{"compound": "Mo15Se19(10-14)", "space_group": "R-3c, No. 167", "method": "the study of adsorption in HSE06 (starting from r2SCAN's structures)", "adsorption energy of H by HSE06 [eV]": 0.22}
{"compound": "ZnBeO2", "space_group": "I-42d", "system": "(110) surface, slab: large", "method": "the study of adsorption in HSE06 (starting from r2SCAN's structures)", "adsorption energy of H by HSE06 [eV]": 1.12}
{"compound": "Ba12CaAu7", "space_group": "R-3", "system": "(11-20) surface", "method": "the study of adsorption in HSE06 (starting from r2SCAN's structures)", "adsorption energy of H by HSE06 [eV]": -0.471, "adsorption energy of CO by HSE06 [eV]": -1.03, "adsorption energy of H less that of CO by HSE06 [eV]": 0.55}
{"compound": "wurtzite InP", "space_group": "P63mc", "system": "(11-20) surface", "method": "the study of adsorption in HSE06 (starting from r2SCAN's structures)", "adsorption energy of H by HSE06 [eV]": 0.47}
{"compound": "Hf2CuAs", "space_group": "P21/m", "system": "(111) surface", "method": "the study of adsorption in HSE06 (starting from r2SCAN's structures)", "adsorption energy of H by HSE06 [eV]": -1.03}
{"compound": "ScTi4N6(10-1)", "space_group": "C2/m, No. 12", "method": "the study of adsorption in HSE06 (starting from r2SCAN's structures)", "adsorption energy of H by HSE06 [eV]": -0.46, "adsorption energy of Cl by HSE06 [eV]": -1.42, "adsorption energy of H less that of Cl by HSE06 [eV]": 0.96}
{"compound": "Pd3Cu2", "space_group": "P4/mmm", "system": "(105) surface", "method": "the study of adsorption in HSE06 (starting from r2SCAN's structures)", "adsorption energy of H by HSE06 [eV]": -0.62, "adsorption energy of CO by HSE06 [eV]": -1.964, "adsorption energy of H less that of CO by HSE06 [eV]": 1.35}
{"compound": "Sc2Mo(001)", "space_group": "P4/nmm, No. 129", "method": "the study of adsorption in HSE06 (starting from r2SCAN's structures)", "adsorption energy of H by HSE06 [eV]": -0.88}
{"compound": "Ag2MgSiS4", "space_group": "Pc", "system": "(010) surface, slab: large", "method": "the study of adsorption in HSE06 (starting from r2SCAN's structures)", "remark": "at this coverage", "adsorption energy of H by HSE06 [eV]": 1.43}
{"compound": "Ta2MnOs(110)", "space_group": "Fm-3m, No. 225", "method": "the study of adsorption in HSE06 (starting from r2SCAN's structures)", "adsorption energy of H by HSE06 [eV]": -1.077}
{"compound": "Ti4C2O", "space_group": "C2/m", "system": "(100) surface", "method": "the study of adsorption in HSE06 (starting from r2SCAN's structures)", "adsorption energy of H by HSE06 [eV]": -1.52}
{"compound": "Rb2Zn3O4(110)", "space_group": "C2/c, No. 15", "method": "the study of adsorption in HSE06 (starting from r2SCAN's structures)", "remark": "at this coverage", "adsorption energy of H by HSE06 [eV]": 0.16}